First-principles data

gaseous C2F5I, name: pentafluoroiodoethane; B2GP-PLYP-D3(BJ)//ωB97X-D3(BJ); vertical ionization energy 10.41 eV; adiabatic ionization energy 10.14 eV
monoclinic ordered Hf<sub>0.5</sub>Zr<sub>0.5</sub>O<sub>2</sub> (Pc), Sb<sub>Hf</sub> center, ordered alloy, lowest-energy configuration for each charge state; r2SCAN meta-GGA (remark: not checked against measurements); lowest principal value of the elastic dipole (positive if it expands the crystal) (charge -1, Fermi level at the valence band top) 11.5 eV; middle principal value of the elastic dipole (positive if it expands the crystal) (charge -1, Fermi level at the valence band top) 12.0 eV; highest principal value of the elastic dipole (positive if it expands the crystal) (charge -1, Fermi level at the valence band top) 15.8 eV